Computed values

Ge(111) with one F on each top Ge atom, etch step (*Ge)3GeF + H2O(g) → (*Ge)3Ge(OH) + HF(g) (H2O replacing F), in-plane supercell area: 1.25 nm2 by ωB97M-V//r2SCAN+rVV10 (remark: r2SCAN+rVV10 missed its lab check on barriers) → forward activation barrier starting from the adsorbed reactant 0.72 eV, saddle-point energy relative to the separated reactants 0.14 eV, reverse barrier from the adsorbed products 0.46 eV, effective activation energy E$_{a}$,eff (largest uphill climb from any state to a later one, desorption included) 0.72 eV